HfZrO4 (Pc), Ta on Hf's site next to interstitial H, polar orthorhombic phase, Hf and Zr in alternate (001) planes, charge 0, atom: Zr with 7 O at 2.05 to 2.36 Å and 1 H at 2.15 Å, 2.2 Å from the defect by PBEsol ΔSCF on r2SCAN geometries (remark: such values missed their lab check, which had only other elements) -> ΔBE(Zr 3d) vs. defect-free bulk -0.02 eV
Hf0.5Zr0.5O2 (orthorhombic, (100) orientation) on SiO2 (amorphous), Zr atom (bonded to 6 O at 2.06 to 2.21 Å and 1 F at 2.07 Å; bonded to the added F; 1.6 Å into the orthorhombic Hf0.5Zr0.5O2 from the interface) at an O vacancy with added F (charge +1; 0.7 Å into the orthorhombic Hf0.5Zr0.5O2 from the interface) in a stack by HSE06 ΔSCF (remark: atoms' shifts narrowly missed their lab check; one small model of the interface; the alloy is an ordered stand-in) -> Zr 3d chemical shift relative to the same atom in the absence of the defect 0.84 eV
monoclinic HfO2 (P2_1/c), F_O–Zr_Hf, charge -1, on the O site with 3 Hf at 2.04 to 2.14 Å, atom: Zr with 6 O at 2.10 to 2.30 Å and 1 F at 2.26 Å, part of the defect by PBEsol ΔSCF on r2SCAN geometries (remark: such values missed their lab check, which had only other elements; less sure, as charge may have moved towards the hole) -> Zr 3d binding energy minus that of zirconium substituting for hafnium in charge state 0 -2.00 eV